{"compound": "PtI2* dissociation to PtI* + I* on Si-terminated PtSi(011) (cell axes ordered b < a < c)", "method": "r2SCAN+rVV10//rev-vdW-DF2", "remark": "this method puts whole depositions too far uphill", "energy of reaction with all species adsorbed separately [eV]": -0.09}
{"compound": "molybdenum sulfide MoS2", "space_group": "P63/mmc, hexagonal", "system": "2H structure, tensile strain applied along [2-1-10], other strain components free to relax", "method": "r2SCAN+rVV10", "length of the most stretched Mo–S bond at 12.5% tensile strain [Å]": 2.478, "length of the most stretched Mo–S bond at 15% tensile strain [Å]": 2.492}
{"compound": "dried amorphous SiO2, with strained, exposed Si and 1.4 free OH per nm²", "system": "surface O atom (bonded to Si, and to Mo of the adsorbate; 0.2 Å below the adsorbate-free surface's top heavy atom) beside reacted MoOCl4 (inserted into a surface Si-O bond), coverage 0.69 per nm²", "method": "HSE06 ΔSCF on r2SCAN+rVV10 geometries", "remark": "its lab check passed, but had no case like this; one small patch, and a learned potential made the glass; the surface is metastable, as it has a lower form; other products may be lower", "O 1s BE (vs. E_vac of the adsorbate-free surface, one-point calibration to experiment) [eV]": 537.56, "O 1s binding energy shift relative to the substrate peak [eV]": -0.60}
{"compound": "In-Ga-Zn oxide (amorphous, 2:2:1 metal atomic ratio)", "system": "O atom (of a hydroxyl; neighbours Zn at 2.01 Å (which has 4 O), In at 2.25 Å (5 O), In at 2.27 Å (6 O); H at 0.989 Å; 0.99 Å from the defect) at interstitial H (charge -1; as a hydroxyl; nearest metals Zn at 2.6 Å, In at 2.7 Å, In at 2.8 Å, In at 3.0 Å and Ga at 3.2 Å)", "method": "r2SCAN meta-GGA", "remark": "such values missed their lab check; a learned potential made the glass; metals trap two of the electrons, and in HSE06 such forms are almost never as stable as charge +1; includes a lasting rearrangement of the glass", "¹⁷O quadrupole coupling C_Q (eQV_zz/h) [MHz]": -4.73, "electric-field-gradient (EFG) asymmetry η": 0.37}
{"compound": "intermetallic CuAl2", "space_group": "I4/mcm, tetragonal", "system": "isolated 3 nm thick (101) slab, slab of 48 atomic planes cleaved to leave Al 0.34 Å above the underlying Cu plane on each face, conduction along [1-1-1] at 300 K", "method": "PBEsol on rescaled r2SCAN geometries", "remark": "not checked against measurements", "ballistic conductance normalised to width [G₀/nm]": 22.3, "ballistic conductance per unit area [×10¹⁵ S/m²]": 0.576, "area-normalized ballistic conductance relative to bulk": 0.586, "σ/σ_bulk in the constant relaxation time approximation with τ = τ_bulk": 0.385}
{"compound": "appearance of H⁺ from gaseous C2H5Cl under electron impact (co-products: CH3CHCl + 2 e⁻)", "system": "parent molecule: chloroethane", "method": "B2GP-PLYP-D3(BJ)//ωB97X-D3(BJ)", "remark": "this method's mean absolute error is over its lab check's limit", "reaction threshold energy from thermochemistry at 0 K [eV]": 17.60}
{"compound": "intermetallic Al3Sc", "space_group": "Pm-3m, cubic", "system": "isolated 1.18 nm thick (111) slab, 5-atomic-layer slab, ordered H adsorption on the top side at a coverage of 3.5 × 10¹⁴ atoms/cm²", "method": "RPBE on rescaled r2SCAN geometries", "remark": "not checked against measurements", "energy of adsorption per hydrogen atom from 1/2 H2, negative when bound, neglecting zero-point vibrations [eV]": -0.23}
{"compound": "Al- and V-codoped o-HfO2 (Pca2₁), Al at 3.12% and V at 3.12% of the cation sublattice", "system": "zero stress, single Hf30AlVO64 SQS, single domain, axis 1 ∥ long axis, axis 3 ∥ P (fluorite reference)", "method": "r2SCAN meta-GGA", "remark": "not checked against measurements", "elastic stiffness constant C44 [GPa]": 84, "elastic stiffness constant C55 [GPa]": 71, "elastic stiffness constant C66 [GPa]": 113}
{"compound": "elementary step CH3CC* + O* → CH2CC* + OH* on Mo(110)", "method": "rev-vdW-DF2", "remark": "not checked against measurements", "energy of reaction with all species adsorbed separately [eV]": 1.27}
{"compound": "gas-phase reaction WO2 → WO + O", "method": "PBE0-D3(BJ)", "remark": "not checked against measurements; spin-orbit coupling is treated only roughly; a ground state's spin is unsure", "bond dissociation energy at 298 K (as an enthalpy) [kJ mol⁻¹]": 651.3, "entropy change of the reaction at 298 K and 1 bar [J/(mol K)]": 123}
{"compound": "the midpoint of the slip by 1/6[11-2] on (111) in a random fcc Cu0.75Pt0.25 alloy", "system": "without segregation", "method": "r2SCAN meta-GGA", "remark": "not checked against measurements", "generalized stacking fault energy [mJ/m²]": 184}
{"compound": "C substituting for Si at the (110) twin boundary in MnP-type NiSi", "system": "one solute atom per 0.68 nm²", "method": "RPBE", "remark": "not checked against measurements; the fracture surfaces are metastable", "Rice-Wang change in work of separation per solute atom, solute at its most stable site on either fracture surface (negative if embrittling) [eV]": -0.97}
{"compound": "trimethyl(pyrrolidino)silane adsorbed on bare Cu(111)", "system": "molecular adsorbate, areal density 0.67 nm⁻²", "method": "rev-vdW-DF2", "remark": "the same calculation in r2SCAN+rVV10 missed its lab check", "adsorption energy E_ads (negative = exothermic) [eV]": -0.81}
{"compound": "perovskite phase of SrTiO3", "system": "(001) layer biaxially strained by -0.5%, I4cm space group", "method": "r2SCAN+rVV10", "remark": "not checked against measurements", "elastic strain energy relative to the stress-free state [meV per formula unit]": 1.4, "average biaxial stress (+ tensile, − compressive) [GPa]": -1.1}
{"compound": "gas-phase ligand exchange Ni(CH2CHCH2)Cp + Al(CH3)3 → Ni(CH3)Cp + Al(CH2CHCH2)(CH3)2", "method": "collision-limit rate theory on CCSD(T)//ωB97X-D3(BJ)", "remark": "not checked against measurements; no saddle was found, and the real rate may be far lower; a large T1 diagnostic; needs a change of spin, so may be far slower", "log10 k (upper bound, k in cm³ molecule⁻¹ s⁻¹, triplet path, high-pressure limit, 100 °C)": -30.5, "log10 k (upper bound, k in cm³ molecule⁻¹ s⁻¹, triplet path, high-pressure limit, 200 °C)": -25.5, "log10 k (upper bound, k in cm³ molecule⁻¹ s⁻¹, triplet path, high-pressure limit, 300 °C)": -22.3, "log10 k (upper bound, k in cm³ molecule⁻¹ s⁻¹, triplet path, high-pressure limit, 400 °C)": -20.0}
{"compound": "(2×1)-reconstructed Si(100) surface with each dimer atom capped by a single F", "system": "etch step (*Ge)(*Si)SiF2 + HF(g) → (*Ge)SiF3 + *SiH (HF breaking the Si-Si back bond; once the site has reacted with 1 F2; Ge in place of one of the site's Si neighbours), simulation box with 1.18 nm² in-plane area", "method": "HSE06-D3(BJ)//r2SCAN+rVV10 with a CCSD(T) cluster correction", "remark": "not checked against measurements", "E_ads of the reactant (negative if bound) [eV]": -0.26, "E(product) − E(separated reactants) [eV]": -1.25}
{"compound": "amorphous In-Zn oxide (In:Zn = 1:1)", "system": "In atom (bonded to 5 O; 3.59 Å from the defect) at an O vacancy (charge +2; the missing O was bonded to 4 In; nearest metals In at 1.8 Å, In at 2.3 Å, In at 2.7 Å, In at 2.7 Å and In at 3.4 Å)", "method": "LAK on r2SCAN geometries", "remark": "such values missed their lab check, which had only other elements; a learned potential made the glass; the structure isn't a minimum in HSE06; includes a lasting rearrangement of the glass", "¹¹⁵In quadrupole coupling C_Q (eQV_zz/h) [MHz]": 187}
{"compound": "baddeleyite-type HfO2", "system": "C_O defect, O site surrounded by 4 Hf atoms averaging 2.20 Å away, m_tot(q = 0) = 0 μB, m_tot(q = -1) = 1 μB", "method": "HISS", "remark": "one charge is never the lowest (negative U); a lower electronic state was found; other motions may carry the capture; the carrier changes its orbital on the way; one vibration describes it poorly; the host also self-traps holes; from an extrapolated curve; such barriers missed their lab check, and real ones can be far lower", "hole capture barrier from Marcus theory (initial charge state -1) [eV]": 0.02}
{"compound": "single gas-phase pair of neutral C and Hf atoms", "system": "lowest-energy spin-unrestricted solution found", "method": "scalar-relativistic MP2", "remark": "unlike r2SCAN's", "2M_S at R = 0.25 Å": 2, "2M_S at R = 0.35 Å": 2, "2M_S at R = 0.6 Å": 2, "2M_S at R = 1.2 Å": 2}
{"compound": "CH3C(C)CHC(CH2)CH2 on Ru(10-15)", "method": "rev-vdW-DF2", "remark": "this method missed its lab check", "formation energy with CH4(g) and H2(g) as reference states [eV]": 4.48}
{"compound": "cobalt silicide CoSi2", "space_group": "Fm-3m, cubic", "system": "Co–Si vacancy pair", "method": "r2SCAN + transition-state theory with r2SCAN vibrations", "remark": "this method missed its lab check on diffusion in compounds; the vibrations may not be converged with the k-points; the vibrations' electronic state is unsure", "log₁₀ of the defect's own diffusivity (cm²/s, not multiplied by defect concentration) at 300 °C": -11.3}
{"compound": "reaction of [Co(H2O)6]³⁺ with C6H5N3 in water to yield [Co(C6H5N3)(H2O)5]³⁺ and H2O", "system": "ligand, in any protonation state: benzotriazole", "method": "ωB97M-V/C-PCM//B3LYP-D4 with no outer waters", "remark": "the same calculation in ωB97M-V/SMD missed its lab check", "lg K for complex formation at 25 °C": 9.7}
{"compound": "SiO2 on Si(001)", "system": "Si dangling bond (backed by three Si, a model of the Pb1 centre) with added H near the interface, 0.7 Å into the Si from interface 2", "method": "r2SCAN meta-GGA", "remark": "one site in one model; shallow levels aren't counted; a lower structure may be missing", "thermodynamically stable charge state across the entire band gap of Si [e]": 0.00}
{"compound": "hafnium zirconium oxide HfZrO4", "space_group": "Pc, monoclinic", "system": "migration of the H interstitial, an ordered alloy, path: the lowest for long-range travel along one line, charge -1", "method": "r2SCAN meta-GGA", "remark": "a rival form or path lies close; not checked against measurements", "lowest principal component of the activation elastic dipole tensor, transition state minus the orientation average of the ground state (positive if the crystal expands) [eV]": -14.0, "ΔP_2 (ΔP_1 ≤ ΔP_2 ≤ ΔP_3), principal values of the saddle-point elastic dipole minus the orientation-averaged ground-state dipole, positive = expansive [eV]": -2.3, "highest principal value of the activation elastic dipole tensor (saddle point minus orientation-averaged ground state, positive for expansion) [eV]": 7.5}
{"compound": "gas-phase dissociative ionization e⁻ + GeH3(OSiMe3) → GeH3 + OSiMe3⁺ (rearranged) + 2 e⁻", "method": "r2SCAN-D4//ωB97X-D3(BJ)", "remark": "not checked against measurements", "reaction threshold energy from thermochemistry at 0 K [eV]": 10.31}
{"compound": "bare W(110)", "system": "ordered monolayer of the thiol C11H24S (R-SH → RS* + ½ H2, R = undecyl)", "method": "optB88-vdW on rev-vdW-DF2 geometries", "remark": "this kind of calculation missed its lab check", "coverage Γ of lowest E per molecule (tested at 3.54, 4.04 and 4.72) [molecules/nm²]": 3.54}
{"compound": "electron-induced dipolar dissociation of gaseous InCl2(NH2) into Cl⁻ and InCl(NH2)⁺", "method": "ωB97M-V//ωB97X-D3(BJ)", "remark": "not checked against measurements", "reaction threshold energy from thermochemistry at 0 K [eV]": 7.70}
{"compound": "wurtzite-type GaN with magnesium substituted on 16.7% and zirconium on 16.7% of the cation sites", "system": "(0001) film, 0% biaxial strain, one Ga32Mg8Zr8N48 SQS", "method": "DFT-LDA", "remark": "the same calculation in r2SCAN+rVV10 missed its lab check", "ion-clamped dielectric constant perpendicular to c": 6.17, "high-frequency relative permittivity ε_∞ along c": 6.36}
{"compound": "reduced-density amorphous InGaZnO4 (ρ = 5.24 g cm⁻³)", "system": "In atom (bonded to 5 O and 1 H; to 5 O without the defect; 1.94 Å from the defect) at an O vacancy holding one H (charge +1; as H on metal; the missing O was bonded to 1 In, 1 Ga and 1 Zn; nearest metals Zn at 1.8 Å, In at 2.0 Å, Ga at 2.8 Å, Zn at 3.0 Å and Zn at 3.3 Å)", "method": "HSE06 on r2SCAN geometries", "remark": "such values missed their lab check, which had only other elements; a learned potential made the glass; the structure isn't a minimum in HSE06", "¹¹⁵In quadrupole coupling C_Q (eQV_zz/h) [MHz]": -194}
{"compound": "gaseous tetrakis(dimethylamido)hafnium (Hf(NMe2)4)", "system": "Hf atom (bonded to 4 N), isolated molecule", "method": "PBEsol ΔSCF on r2SCAN+rVV10 geometries", "remark": "its lab check passed, but lacked some of these elements; less sure for a transition metal in a compound", "E_B(Hf 4f7/2) − E_B(Hf 4f7/2 of Hf bonded to 4 Cl in gas-phase HfCl4) [eV]": -3.97}
{"compound": "gas-phase reaction Rh(MeCp)(C2H4)2 → Rh(C2H4)2 + MeCp", "method": "a collision-limit estimate on CCSD(T)//PBE0-D3(BJ)", "remark": "not checked against measurements", "upper bound on log10(k∞/s⁻¹) at 200 °C": -19.8, "upper bound on log10(k∞/s⁻¹) at 300 °C": -12.8, "upper bound on log10(k∞/s⁻¹) at 400 °C": -7.9}
{"compound": "Bi_5 cluster on an h-BN monolayer", "system": "lowest total energy among the structures sampled, no cluster-surface reaction", "method": "r2SCAN+rVV10", "remark": "this method missed its lab check", "binding energy per atom relative to isolated adatoms (positive = bound) [eV]": 1.78, "ΔE for detaching one adatom to infinite separation on the surface [eV]": 1.25, "E_bind per atom, free-atom reference (positive = stable) [eV]": 1.96, "energy required to break up into separate 3- and 2-atom clusters on the surface [eV]": 2.31}